{"compound": "cubic lithium titanium niobium oxide (Li2Ti3NbO8)", "space_group": "P4332", "method": "PET-OMat-S (machine-learned potential)", "bulk modulus [GPa]": 115}
{"compound": "Hf3NbN", "space_group": "Pm-3m", "method": "PET-OMat-S (machine-learned potential)", "shear modulus (Hill average) [GPa]": 83.80, "Young's modulus (Hill average) [GPa]": 214.2, "elastic constant C11 [GPa]": 250.3, "elastic constant C12 [GPa]": 116.2, "elastic constant C44 [GPa]": 97.25, "Poisson's ratio (Hill average)": 0.278}
{"compound": "Ge2Si", "space_group": "P63/mmc", "method": "GFN1-xTB (tight binding)", "volume [Å³ per atom]": 17.8}
{"compound": "monoclinic copper zinc silicide (Cu2ZnSi2)", "space_group": "C2/m", "system": "(001) plane strained biaxially by +1%", "method": "r2SCAN-L", "density of states within about 0.2 eV of the Fermi level [states/eV per atom]": 0.308}
{"compound": "tetragonal strontium ruthenium sulfide (Sr2RuS4)", "space_group": "I4/mmm", "system": "at p = 4 GPa", "method": "revTPSS", "volume [Å³ per atom]": 21.6}
{"compound": "monoclinic cadmium zirconium oxide (Cd2Zr3O8)", "space_group": "C2/m", "system": "(010) plane strained biaxially by +1%", "method": "r2SCAN meta-GGA", "remark": "doubtful", "hole mass (harmonic mean over directions) [m_e]": 1.690}
{"compound": "trigonal Ge3SeTe2", "space_group": "P3m1", "method": "DFT (PBEsol)", "volume [Å³ per atom]": 24.7}
{"compound": "ZrTaSTe3", "space_group": "P3m1", "method": "SCAN+rVV10", "formation energy [eV per atom]": -0.76}